Within r²SCAN, an In atom (bonded to 5 O; 3.95 Å from the defect) at interstitial H (charge +1; as a hydroxyl; nearest metals Ga at 2.4 Å, Ga at 2.6 Å, In at 2.7 Å, Ga at 2.8 Å and Ga at 3.0 Å) in amorphous In-Ga-Zn-O (In:Ga:Zn = 2:3:1) (remark: such values missed their lab check, which had only other elements; a learned potential made the glass) is found to have a C_Q(¹¹⁵In) of 163 MHz and a quadrupolar asymmetry parameter ηQ of 0.79.
Within HSE06 on r2SCAN geometries, an In atom (with a share of the trapped electrons; neighbours O at 2.13, 2.27, 2.31, 2.34 and 2.49 Å; nearest metal Zn at 2.78 Å; 1.79 Å from the defect) at an O vacancy with one H 2.3 Å away (charge -1; as H on metal; the missing O was bonded to 1 In and 2 Zn; the metals nearest to the vacant site are Zn at 1.5 Å, Zn at 1.6 Å, In at 1.8 Å, In at 3.0 Å and In at 3.7 Å) in amorphous In-Zn mixed oxide with a molar In-to-Zn ratio of 5:1 (remark: such values missed their lab check, which had only other elements; a learned potential made the glass; it may ionize in a larger cell; metals trap two of the electrons, and in HSE06 such forms are almost never as stable as charge +1) is found to have a C_Q(¹¹⁵In) of -332 MHz and a quadrupolar asymmetry parameter ηQ of 0.21.
Within HSE06 on r2SCAN geometries, an In atom (bonded to 6 O; 2.07 Å from the defect) at an O vacancy (charge +2; the missing O was bonded to 2 In and 1 Ga; nearest metals In at 2.0 Å, In at 2.1 Å, Ga at 2.4 Å, In at 2.9 Å and Ga at 3.4 Å) in amorphous In-Ga mixed oxide with a molar In-to-Ga ratio of 2:1 (remark: such values missed their lab check, which had only other elements; a learned potential made the glass; includes a lasting rearrangement of the glass) is found to have a C_Q(¹¹⁵In) of 184 MHz.
An In atom (bonded to 5 O; 2.94 Å from the defect) at interstitial H (charge +1; as a hydroxyl; nearest metals In at 2.5 Å, Ga at 2.5 Å, Zn at 2.9 Å, In at 2.9 Å and In at 3.1 Å) in amorphous In-Ga-Zn-O (In:Ga:Zn = 5:1:3) was studied in LAK on r2SCAN geometries (remark: such values missed their lab check, which had only other elements; a learned potential made the glass; includes a lasting rearrangement of the glass), where its C_Q(¹¹⁵In) equals -294 MHz.
An In atom (with a share of the trapped electrons; neighbours O at 2.07, 2.07, 2.23 and 2.47 Å; nearest metal In at 2.84 Å; 1.63 Å from the defect) at an O vacancy with one H 2.1 Å away (charge -1; as H on metal; the missing O was bonded to 3 In; the metals nearest to the vacant site are In at 1.6 Å, In at 1.8 Å, In at 2.1 Å, In at 3.6 Å and In at 3.8 Å) in amorphous In₂O₃ (a-In₂O₃) was studied in HSE06 on r2SCAN geometries (remark: such values missed their lab check, which had only other elements; a learned potential made the glass; it may ionize in a larger cell; metals trap two of the electrons, and in HSE06 such forms are almost never as stable as charge +1), where its C_Q(¹¹⁵In) equals 265 MHz and its quadrupolar asymmetry parameter ηQ equals 0.46.
An In atom (bonded to 5 O; 3.23 Å from the defect) at interstitial H (charge -1; as a hydroxyl; nearest metals Zn at 2.5 Å, Zn at 2.6 Å, Zn at 2.7 Å, In at 2.9 Å and Zn at 3.2 Å) in amorphous In-Zn mixed oxide with a molar In-to-Zn ratio of 1:1 was studied in LAK on r2SCAN geometries (remark: such values missed their lab check, which had only other elements; a learned potential made the glass; it may ionize in a larger cell; metals trap two of the electrons, and in HSE06 such forms are almost never as stable as charge +1), where its C_Q(¹¹⁵In) equals 222 MHz.
Within r²SCAN, an In atom (with a share of the trapped electrons; neighbours O at 2.11, 2.13 and 2.25 Å; nearest metal In at 2.80 Å; 1.73 Å from the defect) at an O vacancy (charge 0; the missing O was bonded to 3 In; nearest metals In at 1.7 Å, In at 2.3 Å, In at 2.5 Å, In at 3.0 Å and In at 3.2 Å) in amorphous In-Zn mixed oxide with a molar In-to-Zn ratio of 2:1 (remark: such values missed their lab check, which had only other elements; a learned potential made the glass; the structure isn't a minimum in HSE06) is found to have a C_Q(¹¹⁵In) of -269 MHz and a quadrupolar asymmetry parameter ηQ of 0.74.
An In atom (bonded to 5 O; 2.96 Å from the defect) at interstitial H (charge +1; as a hydroxyl; nearest metals Zn at 2.4 Å, Zn at 2.4 Å, Zn at 2.5 Å, Zn at 2.5 Å and In at 3.0 Å) in amorphous In-Zn oxide (In:Zn = 1:3) was studied in r²SCAN (remark: such values missed their lab check, which had only other elements; a learned potential made the glass; includes a lasting rearrangement of the glass), where its C_Q(¹¹⁵In) equals -277 MHz and its quadrupolar asymmetry parameter ηQ equals 0.80.
Within HSE06 on r2SCAN geometries, an In atom (bonded to 6 O; 3.72 Å from the defect) at interstitial H (charge -1; as H on metal; nearest metals In at 1.7 Å, Zn at 2.2 Å, Ga at 3.0 Å, In at 3.1 Å and In at 3.5 Å) in amorphous In-Ga-Zn oxide (In:Ga:Zn = 10:1:1) (remark: such values missed their lab check, which had only other elements; a learned potential made the glass; usually not the lowest form at this charge; includes a lasting rearrangement of the glass) is found to have a C_Q(¹¹⁵In) of 309 MHz.
An In atom (bonded to 6 O; 2.56 Å from the defect) at interstitial H (charge +1; as a hydroxyl; nearest metals Zn at 2.2 Å, In at 2.4 Å, In at 2.6 Å, Ga at 2.6 Å and In at 2.9 Å) in amorphous In-Ga-Zn-O (In:Ga:Zn = 3:1:1) was studied in r²SCAN (remark: such values missed their lab check, which had only other elements; a learned potential made the glass; the sign means little, as η is near 1), where its C_Q(¹¹⁵In) equals 199 MHz and its quadrupolar asymmetry parameter ηQ equals 0.99.
Within r²SCAN, an In atom (bonded to 6 O; 3.57 Å from the defect) at an O vacancy holding one H (charge +1; as H on metal; the missing O was bonded to 2 Ga; nearest metals Ga at 1.8 Å, Ga at 2.0 Å, Ga at 2.7 Å, In at 3.3 Å and In at 3.6 Å) in amorphous In-Ga mixed oxide with a molar In-to-Ga ratio of 1:2 (remark: such values missed their lab check, which had only other elements; a learned potential made the glass) is found to have a C_Q(¹¹⁵In) of 224 MHz and a quadrupolar asymmetry parameter ηQ of 0.28.
Within r²SCAN, an In atom (with a share of the trapped electrons; neighbours O at 2.08, 2.15 and 2.16 Å; nearest metal In at 2.83 Å; 4.87 Å from the defect) at interstitial H (charge -1; as a hydroxyl; nearest metals Zn at 2.4 Å, In at 2.7 Å, In at 2.8 Å, In at 2.8 Å and Ga at 3.4 Å) in amorphous In-Ga-Zn-O (In:Ga:Zn = 4:2:3) (remark: such values missed their lab check, which had only other elements; a learned potential made the glass; it may ionize in a larger cell; metals trap two of the electrons, and in HSE06 such forms are almost never as stable as charge +1; includes a lasting rearrangement of the glass) is found to have a C_Q(¹¹⁵In) of 282 MHz and a quadrupolar asymmetry parameter ηQ of 0.78.